With LDA (VWN), we obtain for Y incorporated on the Hf sublattice (Y_Hf) in C15 HfW2 (1 in 8) an electronic DOS in a window of about ±0.4 eV centered on the Fermi energy of 0.528 states/eV per atom. Calculations on a neutral Sn vacancy (V_Sn) (site 2 of 2) in Sn2Si4C5Ge (#156) (36-atom cell) with DFT-LDA yield an electronic DOS in a window of about ±0.4 eV centered on the Fermi energy of 0.164 states/eV per atom. Calculations on Pb incorporated on the Al sublattice (Pb_Al) in LuAl3 (#194) (1 in 18) with rev-vdW-DF2 yield an electronic DOS in a window of about ±0.4 eV centered on the Fermi energy of 0.333 states/eV per atom. With DFT (PBE), we obtain for Sb incorporated on the Ge sublattice (Sb_Ge) in BeGeAs2 (#160) (1 in 7) an electronic DOS in a window of about ±0.4 eV centered on the Fermi energy of 0.121 states/eV per atom. With LAK, we obtain for S substituting for N (site 2 of 5) in Ta3Nb2N5 (Amm2) (20% S) an electronic DOS in a window of about ±0.4 eV centered on the Fermi energy of 0.213 states/eV per atom. Calculations on P incorporated on the S sublattice (P_S) in NbWS2Te2 (#187) (25% P) with rSCAN yield an electronic DOS in a window of about ±0.4 eV centered on the Fermi energy of 0.664 states/eV per atom. With RPBE, we obtain for β-tungsten monocarbide an electronic DOS in a window of about ±0.4 eV centered on the Fermi energy of 0.518 states/eV per atom. Calculations on Mn incorporated on the Ni sublattice (Mn_Ni) in CaF2-type nickel disilicide (1 in 8) with r²SCAN+rVV10 yield an electronic DOS in a window of about ±0.4 eV centered on the Fermi energy of 0.224 states/eV per atom. Calculations on a neutral Zr vacancy (V_Zr) (next to 6 C) in Zr4C3N (#221) (32-atom cell) with DFT (PBE) yield an electronic DOS in a window of about ±0.4 eV centered on the Fermi energy of 0.275 states/eV per atom. With r2SCAN meta-GGA, we obtain for NiCuAl (#156) an electronic DOS in a window of about ±0.4 eV centered on the Fermi energy of 0.569 states/eV per atom. Calculations on Ti2ZrS3Se3 (P3m1) with LDA+SOC yield an electronic DOS in a window of about ±0.4 eV centered on the Fermi energy of 0.297 states/eV per atom. Calculations on a neutral N interstitial in Mo (Im-3m) (32-atom cell) with vdW-DF-cx yield an electronic DOS in a window of about ±0.4 eV centered on the Fermi energy of 0.693 states/eV per atom. With DFT-LDA, we obtain for NiO (I4/mmm) (remark: not the ground state) an electronic DOS in a window of about ±0.4 eV centered on the Fermi energy of 1.101 states/eV per atom, a near-E_F spin polarization of -0.80 % and a maximum atom-resolved spin moment of 0.017 Bohr magnetons. Experimentally, NiO (rock salt, Fm-3m) has an ordered moment of 1.8 μB (for Ni, approximate). With DFT (PBE), we obtain for Ti8Si5Ge3 (#10) an electronic DOS in a window of about ±0.4 eV centered on the Fermi energy of 0.570 states/eV per atom. Calculations on Hf2Ta3C5 (#166) with r²SCAN+SOC yield an electronic DOS in a window of about ±0.4 eV centered on the Fermi energy of 0.249 states/eV per atom. With DFT (PBE), we obtain for CdO (Fm-3m) an electronic DOS in a window of about ±0.4 eV centered on the Fermi energy of 0.045 states/eV per atom.